Calculations on a neutral N vacancy (next to 3 Mo and 1 W) in TaW2MoN4 (P3m1) (32-atom cell, from the pure elements) with PBEsol yield a formation energy of 1.41 eV.

With LDA, we obtain for the neutral Hf vacancy in HfMoCN (#156) (36-atom cell, chemical potentials of the pure elements) a formation energy of 3.34 eV.

With AM05, we obtain for a neutral Ga antisite on the In site (site 2 of 2) in In₂GaAlP₄ (#160) (32-atom cell, chemical potentials of the pure elements) (remark: doubtful: it includes the strain energy of another functional's geometry) a formation energy of -0.45 eV.

With r2SCAN, we obtain for a neutral S vacancy in GeS (R3m) (32-atom cell, Ge-rich) (remark: doubtful: it includes the strain energy of another functional's geometry) a formation energy of 1.29 eV.

Calculations on a neutral H interstitial defect in C (#12) (36-atom cell, chemical potentials of the pure elements) with rev-vdW-DF2 yield a formation energy of 2.89 eV.

With PBE+D3, we obtain for a neutral Al antisite on the Te site in CuAlTe₂ (#166) (28-atom cell, chemical potentials of the pure elements) (remark: doubtful: it includes the strain energy of another functional's geometry) a formation energy of 1.36 eV.

Calculations on the neutral P vacancy (site 2 of 2) in B₄NP₃ (#25) (32-atom cell, chemical potentials of the pure elements) with PBEsol (remark: doubtful: it includes the strain energy of another functional's geometry) yield a formation energy of 5.05 eV.

Calculations on the neutral Ga vacancy in a sheet of GaSe (supercell size: 36 atoms, chemical potential limit: Se-rich) with PBEsol yield a formation energy of 1.65 eV.

Calculations on a neutral O vacancy (next to 3 Mg and 3 Zn) in Mg3Zn2O5 (C2/m) (30-atom cell, from the pure elements) with PBEsol+D3(BJ) (remark: doubtful: it includes the strain energy of another functional's geometry) yield a formation energy of 5.60 eV.

Calculations on the neutral Mg vacancy (next to 2 As and 10 Mg) in Mg₆SnAs (#38) (32-atom cell, chemical potentials of the pure elements) with PBEsol yield a formation energy of 0.20 eV.

Calculations on a neutral Sb antisite on the In site (site 2 of 3) in In₃Al₃As₅Sb (#8) (36-atom cell, chemical potentials of the pure elements) with PBE (remark: doubtful) yield a formation energy of 1.44 eV.

With MACE-MPA-0 (machine-learned potential), we obtain for a neutral Te-on-S antisite in SnPb3SSe2Te (Pmmm) (32-atom cell, from the pure elements) a formation energy of 0.51 eV.

Calculations on neutral interstitial Sr in SrC₂-II (#15) (supercell size: 24 atoms, chemical potential limit: Sr-rich) with SevenNet-0 (machine-learned potential) yield a formation energy of 1.59 eV.

With PBEsol, we obtain for the neutral O vacancy (next to 4 Ba and 2 Sr) in Ba₅SrO₆ (#12) (24-atom cell, chemical potentials of the pure elements) a formation energy of 5.76 eV.

With PBE, we obtain for a neutral P vacancy in Al2PAs (R3m) (under -1% of biaxial strain in the (0001) plane ({111} on the underlying cubic axes), 28-atom cell, from the pure elements) (remark: doubtful: it includes the strain energy of another functional's geometry) a formation energy of 4.14 eV.

Calculations on a neutral Sn-on-Pb antisite (site 3 of 3) in Pb3Sn2S4Se (Cm) (30-atom cell, from the pure elements) with PW91 yield a formation energy of 0.31 eV.

Calculations on a neutral As antisite on the In site (site 2 of 2) in InGaAs₂ (#156) (32-atom cell, chemical potentials of the pure elements) with PBEsol (remark: doubtful: it includes the strain energy of another functional's geometry) yield a formation energy of 1.38 eV.

With rev-vdW-DF2, we obtain for the neutral W vacancy in WMoTe₄ (#187) (24-atom cell, chemical potentials of the pure elements) a formation energy of 2.37 eV.

Calculations on a neutral Ga antisite on the In site in InGa₂AlO₆ (#146) (40-atom cell, chemical potentials of the pure elements) with WC (remark: doubtful: it includes the strain energy of another functional's geometry) yield a formation energy of -0.87 eV.

With PET-MAD-S 1.6 (machine-learned potential), we obtain for the neutral Hf vacancy in HfNb₂TiSi₄ (#160) (32-atom cell, chemical potentials of the pure elements) a formation energy of 3.19 eV.

With PBE, we obtain for a neutral Cu antisite on the Au site in L12 Cu₃Au (supercell size: 32 atoms, chemical potential limit: Cu-rich) a formation energy of 0.15 eV.

With PET-OMat-S (machine-learned potential), we obtain for the neutral Al vacancy (site 1 of 3) in Ga₃Al₃PSb₅ (#156) (36-atom cell, chemical potentials of the pure elements) a formation energy of 2.15 eV.

With PET-MAD-S 1.6 (machine-learned potential), we obtain for the neutral Sb vacancy (site 1 of 4) in Ga₃Al₂AsSb₄ (#44) (50-atom cell, chemical potentials of the pure elements) a formation energy of 3.26 eV.

With PET-MAD-S 1.6 (machine-learned potential), we obtain for the neutral Si vacancy (next to 2 Si and 6 Zr) in C49 ZrSi₂ (supercell size: 30 atoms, chemical potential limit: Si-rich) a formation energy of 0.90 eV.